DFT results

amorphous Ga-Zn-O with Ga:Zn = 1:1, O atom (bonded to 4 Zn; 3.14 Å from the defect) at an O vacancy holding one H (charge +1; as H on metal; the missing O was bonded to 2 Ga and 1 Zn; nearest metals Ga at 1.8 Å, Zn at 2.1 Å, Ga at 2.8 Å, Zn at 2.9 Å and Ga at 3.2 Å); r²SCAN (remark: such values missed their lab check; a learned potential made the glass); oxygen-17 quadrupolar coupling C_Q -3.64 MHz; EFG asymmetry parameter η 0.59
amorphous In-Ga-O with In:Ga = 2:1, O atom (bonded to 3 In and 1 Ga; 2.70 Å from the defect) at an O vacancy holding one H (charge +1; as H on metal; the missing O was bonded to 1 In and 2 Ga; nearest metals Ga at 1.8 Å, Ga at 2.0 Å, In at 2.6 Å, In at 3.3 Å and In at 3.3 Å); LAK on r2SCAN geometries (remark: such values missed their lab check; a learned potential made the glass); oxygen-17 quadrupolar coupling C_Q -1.62 MHz
amorphous In-Ga-Zn oxide (In:Ga:Zn = 3:2:1), O atom (bonded to 1 Ga and 2 Zn; 2.86 Å from the defect) at interstitial H (charge -1; as H on metal; nearest metals In at 1.8 Å, Zn at 2.1 Å, Ga at 2.7 Å, Zn at 3.1 Å and Ga at 3.5 Å); LAK on r2SCAN geometries (remark: such values missed their lab check; a learned potential made the glass; usually not the lowest form at this charge); oxygen-17 quadrupolar coupling C_Q 4.46 MHz
amorphous Ga-Zn-O with Ga:Zn = 1:5, O atom (bonded to 4 Zn; to 3 Zn without the defect; 2.68 Å from the defect) at interstitial H (charge -1; as H on metal; nearest metals Zn at 1.7 Å, Zn at 1.7 Å, Zn at 2.2 Å, Zn at 2.8 Å and Zn at 3.4 Å); r²SCAN (remark: such values missed their lab check; a learned potential made the glass; usually not the lowest form at this charge); oxygen-17 quadrupolar coupling C_Q 2.43 MHz; EFG asymmetry parameter η 0.74
amorphous 5:1:3 indium-gallium-zinc oxide, O atom (bonded to 3 In and 1 Zn; to 4 In without the defect; 3.66 Å from the defect) at interstitial H (charge +1; as a hydroxyl; nearest metals Zn at 2.6 Å, In at 2.6 Å, In at 2.7 Å, In at 2.7 Å and In at 2.8 Å); r²SCAN (remark: such values missed their lab check; a learned potential made the glass; the sign means little, as η is near 1); oxygen-17 quadrupolar coupling C_Q 2.60 MHz; EFG asymmetry parameter η 0.91
amorphous 1:3:6 indium-gallium-zinc oxide, O atom (bonded to 1 Ga and 3 Zn; 3.04 Å from the defect) at an O vacancy holding one H (charge +1; as H on metal; the missing O was bonded to 1 In, 1 Ga and 2 Zn; nearest metals Zn at 1.9 Å, Zn at 2.0 Å, Ga at 2.4 Å, In at 2.4 Å and Zn at 2.9 Å); LAK on r2SCAN geometries (remark: such values missed their lab check; a learned potential made the glass); oxygen-17 quadrupolar coupling C_Q 3.80 MHz
amorphous In-Ga-O with In:Ga = 1:1, O atom (neighbours Ga at 1.84 Å (which has 4 O), Ga at 1.84 Å (4 O), In at 2.16 Å (6 O); 3.86 Å from the defect) at an O vacancy (charge 0; the missing O was bonded to 1 In and 2 Ga; nearest metals Ga at 1.4 Å, In at 1.9 Å, Ga at 2.2 Å, In at 3.6 Å and Ga at 3.7 Å); r²SCAN (remark: such values missed their lab check; a learned potential made the glass; the sign means little, as η is near 1); oxygen-17 quadrupolar coupling C_Q 4.49 MHz; EFG asymmetry parameter η 0.89
amorphous In-Zn-O with In:Zn = 5:1, O atom (bonded to 4 In; 1.77 Å from the defect) at interstitial H (charge -1; as a hydroxyl; nearest metals Zn at 2.5 Å, In at 2.6 Å, In at 2.6 Å, In at 2.7 Å and In at 3.1 Å); r²SCAN (remark: such values missed their lab check; a learned potential made the glass; it may ionize in a larger cell; metals trap two of the electrons, and in HSE06 such forms are almost never as stable as charge +1; includes a lasting rearrangement of the glass); oxygen-17 quadrupolar coupling C_Q -2.82 MHz; EFG asymmetry parameter η 0.45
amorphous In-Zn-O with In:Zn = 1:3, O atom (bonded to 1 In and 3 Zn; 2.93 Å from the defect) at an O vacancy (charge +2; the missing O was bonded to 1 In and 3 Zn; nearest metals Zn at 2.1 Å, Zn at 2.1 Å, In at 2.5 Å, Zn at 2.8 Å and In at 3.3 Å); HSE06 on r2SCAN geometries (remark: such values missed their lab check; a learned potential made the glass); oxygen-17 quadrupolar coupling C_Q -2.92 MHz
amorphous In-Ga-O with In:Ga = 3:1, O atom (bonded to 3 In and 1 Ga; 3.81 Å from the defect) at interstitial H (charge -1; as H on metal; nearest metals In at 1.9 Å, In at 1.9 Å, In at 2.4 Å, In at 3.1 Å and In at 3.2 Å); r²SCAN (remark: such values missed their lab check; a learned potential made the glass; usually not the lowest form at this charge); oxygen-17 quadrupolar coupling C_Q -1.75 MHz; EFG asymmetry parameter η 0.85
amorphous In-Zn-O with In:Zn = 1:2, O atom (bonded to 1 In and 3 Zn; 3.24 Å from the defect) at interstitial H (charge -1; as a hydroxyl; nearest metals In at 2.5 Å, In at 2.6 Å, In at 2.8 Å, In at 2.9 Å and In at 3.3 Å); r²SCAN (remark: such values missed their lab check; a learned potential made the glass; metals trap two of the electrons, and in HSE06 such forms are almost never as stable as charge +1; includes a lasting rearrangement of the glass); oxygen-17 quadrupolar coupling C_Q -2.98 MHz; EFG asymmetry parameter η 0.87
amorphous In-Zn oxide (In:Zn = 2:1), O atom (bonded to 2 In and 2 Zn; 2.97 Å from the defect) at interstitial H (charge -1; as H on metal; nearest metals In at 1.8 Å, Zn at 2.2 Å, Zn at 2.5 Å, In at 2.7 Å and In at 3.0 Å); LAK on r2SCAN geometries (remark: such values missed their lab check; a learned potential made the glass; usually not the lowest form at this charge; includes a lasting rearrangement of the glass); oxygen-17 quadrupolar coupling C_Q 1.15 MHz
amorphous 1:4:1 indium-gallium-zinc oxide, O atom (bonded to 1 In and 2 Ga; 3.49 Å from the defect) at an O vacancy holding one H (charge -1; as H on metal; the missing O was bonded to 2 Ga and 1 Zn; nearest metals Zn at 1.6 Å, Ga at 1.7 Å, Ga at 1.9 Å, Ga at 3.2 Å and Ga at 3.2 Å); LAK on r2SCAN geometries (remark: such values missed their lab check; a learned potential made the glass; metals trap two of the electrons, and in HSE06 such forms are almost never as stable as charge +1); oxygen-17 quadrupolar coupling C_Q 4.04 MHz
amorphous Ga-Zn-O with Ga:Zn = 1:2, O atom (bonded to 1 Ga and 3 Zn; 2.63 Å from the defect) at an O vacancy holding one H (charge -1; as H on metal; the missing O was bonded to 2 Ga and 1 Zn; nearest metals Zn at 1.8 Å, Ga at 1.9 Å, Ga at 2.1 Å, Zn at 2.7 Å and Ga at 3.4 Å); r²SCAN (remark: such values missed their lab check; a learned potential made the glass; metals trap two of the electrons, and in HSE06 such forms are almost never as stable as charge +1); oxygen-17 quadrupolar coupling C_Q -1.47 MHz; EFG asymmetry parameter η 0.66
amorphous 1:2:1 indium-gallium-zinc oxide, O atom (bonded to 2 In and 2 Zn; 2.72 Å from the defect) at an O vacancy (charge 0; the missing O was bonded to 1 In, 1 Ga and 1 Zn; nearest metals In at 1.3 Å, Ga at 1.7 Å, Zn at 3.2 Å, In at 3.4 Å and Zn at 3.5 Å); LAK on r2SCAN geometries (remark: such values missed their lab check; a learned potential made the glass; includes a lasting rearrangement of the glass; the sign means little, as η is near 1); oxygen-17 quadrupolar coupling C_Q 3.34 MHz
amorphous In-Zn-O with In:Zn = 1:1, O atom (bonded to 2 In and 2 Zn at 2.00 to 2.20 Å), defect-free, melt-quenched sample 7; r²SCAN (remark: such values missed their lab check; a learned potential made the glass); oxygen-17 quadrupolar coupling C_Q -1.03 MHz; EFG asymmetry parameter η 0.63
Ga2O3 in the amorphous state, O atom (bonded to 4 Ga at 1.92 to 2.09 Å), defect-free, melt-quenched sample 5; HSE06 on r2SCAN geometries (remark: such values missed their lab check; a learned potential made the glass); oxygen-17 quadrupolar coupling C_Q -1.37 MHz
amorphous In-Ga-O with In:Ga = 1:2, O atom (neighbours Ga at 1.80 Å (which has 4 O), In at 2.07 Å (4 O), Ga at 2.21 Å (4 O); 2.54 Å from the defect) at an O vacancy holding two H (charge 0; as two H on metals; the missing O was bonded to 2 In and 1 Ga; nearest metals Ga at 1.9 Å, Ga at 2.7 Å, In at 2.9 Å, Ga at 3.2 Å and In at 3.3 Å); HSE06 on r2SCAN geometries (remark: such values missed their lab check; a learned potential made the glass); oxygen-17 quadrupolar coupling C_Q -4.65 MHz; EFG asymmetry parameter η 0.81
amorphous 2:3:1 indium-gallium-zinc oxide, O atom (bonded to 1 In and 2 Ga at 1.83 to 2.11 Å), defect-free, melt-quenched sample 6; r²SCAN (remark: such values missed their lab check; a learned potential made the glass); oxygen-17 quadrupolar coupling C_Q 4.96 MHz; EFG asymmetry parameter η 0.51
amorphous In-Zn-O with In:Zn = 1:5, O atom (bonded to 1 In and 3 Zn at 1.95 to 2.22 Å), defect-free, melt-quenched sample 3; HSE06 on r2SCAN geometries (remark: such values missed their lab check; a learned potential made the glass); oxygen-17 quadrupolar coupling C_Q -2.29 MHz
a-InGaZnO4 (cooling rate 270 K/ps), O atom (bonded to 1 In and 2 Ga; 2.79 Å from the defect) at an O vacancy with one H 2.7 Å away (charge -1; as H on metal; the missing O was bonded to 1 In, 1 Ga and 1 Zn; the metals nearest to the vacant site are In at 1.3 Å, Ga at 1.6 Å, Zn at 2.7 Å, In at 3.1 Å and Ga at 3.4 Å); HSE06 on r2SCAN geometries (remark: such values missed their lab check; a learned potential made the glass; metals trap two of the electrons, and in HSE06 such forms are almost never as stable as charge +1); oxygen-17 quadrupolar coupling C_Q 6.48 MHz
amorphous 4:1:1 indium-gallium-zinc oxide, O atom (bonded to 4 In and 1 Zn; 3.24 Å from the defect) at an O vacancy holding one H (charge -1; as H on metal; the missing O was bonded to 4 In; nearest metals In at 1.9 Å, In at 1.9 Å, In at 2.2 Å, In at 2.7 Å and In at 3.9 Å); HSE06 on r2SCAN geometries (remark: such values missed their lab check; a learned potential made the glass; it may ionize in a larger cell; metals trap two of the electrons, and in HSE06 such forms are almost never as stable as charge +1); oxygen-17 quadrupolar coupling C_Q 1.40 MHz
amorphous In-Ga-O with In:Ga = 1:5, O atom (bonded to 3 Ga at 1.79 to 1.98 Å), defect-free, melt-quenched sample 5; HSE06 on r2SCAN geometries (remark: such values missed their lab check; a learned potential made the glass; the sign means little, as η is near 1); oxygen-17 quadrupolar coupling C_Q 4.27 MHz
amorphous Ga-Zn-O with Ga:Zn = 5:1, O atom (bonded to 3 Ga at 1.85 to 1.90 Å), defect-free, melt-quenched sample 5; HSE06 on r2SCAN geometries (remark: such values missed their lab check; a learned potential made the glass); oxygen-17 quadrupolar coupling C_Q 4.62 MHz
In2O3 in the amorphous state, O atom (bonded to 4 In; 2.97 Å from the defect) at an O vacancy (charge +2; the missing O was bonded to 4 In; nearest metals In at 2.2 Å, In at 2.6 Å, In at 2.7 Å, In at 2.8 Å and In at 3.6 Å); LAK on r2SCAN geometries (remark: such values missed their lab check; a learned potential made the glass; includes a lasting rearrangement of the glass); oxygen-17 quadrupolar coupling C_Q -1.66 MHz
amorphous In-Ga-Zn oxide (In:Ga:Zn = 2:1:1), O atom (bonded to 3 In and 1 Zn; to 2 In and 1 Zn without the defect; 3.75 Å from the defect) at an O vacancy with one H 3.1 Å away (charge -1; as H on metal; the missing O was bonded to 1 Ga and 2 Zn; the metals nearest to the vacant site are Zn at 1.6 Å, Ga at 1.6 Å, Zn at 2.2 Å, Zn at 2.6 Å and In at 3.3 Å); r²SCAN (remark: such values missed their lab check; a learned potential made the glass; the structure isn't a minimum in HSE06; it may ionize in a larger cell; metals trap two of the electrons, and in HSE06 such forms are almost never as stable as charge +1); oxygen-17 quadrupolar coupling C_Q -0.81 MHz; EFG asymmetry parameter η 0.29
amorphous 1:1:4 indium-gallium-zinc oxide, O atom (bonded to 4 Zn; 2.21 Å from the defect) at an O vacancy (charge +2; the missing O was bonded to 1 In and 2 Zn; nearest metals Zn at 1.9 Å, Zn at 2.2 Å, Zn at 2.6 Å, In at 3.0 Å and In at 3.4 Å); HSE06 on r2SCAN geometries (remark: such values missed their lab check; a learned potential made the glass); oxygen-17 quadrupolar coupling C_Q 1.50 MHz
amorphous 3:1:1 indium-gallium-zinc oxide, O atom (bonded to 3 In and 1 Ga; 3.11 Å from the defect) at an O vacancy (charge 0; the missing O was bonded to 1 In and 2 Ga; nearest metals In at 1.5 Å, Ga at 1.6 Å, Ga at 2.4 Å, Zn at 2.7 Å and In at 3.4 Å); HSE06 on r2SCAN geometries (remark: such values missed their lab check; a learned potential made the glass); oxygen-17 quadrupolar coupling C_Q 3.85 MHz
amorphous 10:1:1 indium-gallium-zinc oxide, O atom (bonded to 3 In and 1 Ga; 3.59 Å from the defect) at interstitial H (charge -1; as a hydroxyl; nearest metals In at 2.7 Å, In at 2.8 Å, In at 2.8 Å, In at 3.0 Å and In at 3.0 Å); LAK on r2SCAN geometries (remark: such values missed their lab check; a learned potential made the glass; metals trap two of the electrons, and in HSE06 such forms are almost never as stable as charge +1; includes a lasting rearrangement of the glass); oxygen-17 quadrupolar coupling C_Q -1.44 MHz
amorphous 2:1:2 indium-gallium-zinc oxide, O atom (bonded to 2 In, 1 Ga and 1 Zn; 3.36 Å from the defect) at interstitial H (charge +1; as a hydroxyl; nearest metals Ga at 2.4 Å, Zn at 2.4 Å, Ga at 2.9 Å, Zn at 3.0 Å and In at 3.3 Å); HSE06 on r2SCAN geometries (remark: such values missed their lab check; a learned potential made the glass); oxygen-17 quadrupolar coupling C_Q -2.57 MHz
amorphous Ga-Zn-O with Ga:Zn = 2:1, O atom (bonded to 1 Ga and 3 Zn; 3.35 Å from the defect) at interstitial H (charge -1; as H on metal; nearest metals Ga at 1.6 Å, Zn at 2.5 Å, Zn at 3.0 Å, Zn at 3.1 Å and Zn at 3.2 Å); r²SCAN (remark: such values missed their lab check; a learned potential made the glass; usually not the lowest form at this charge); oxygen-17 quadrupolar coupling C_Q 2.50 MHz; EFG asymmetry parameter η 0.70